First-principles data

An O atom (bonded to 2 Ga and 2 Zn; 3.73 Å from the defect) at interstitial H (charge -1; as H on metal; nearest metals Ga at 1.6 Å, Ga at 3.3 Å, Ga at 3.4 Å, Ga at 3.5 Å and Ga at 3.5 Å) in a-GaZnO (Ga:Zn = 2:1) was studied in r2SCAN (remark: not checked against measurements; a learned potential made the glass; usually not the lowest form at this charge; without the cell's charged background, about 0.2 eV higher per unit of positive charge; with the core hole its sign may differ), where its initial-state O 1s binding-energy shift (relative to its element's mean in the defect-free film) equals -0.47 eV and its initial-state O 1s binding-energy shift (relative to the same atom without the defect) equals -0.04 eV.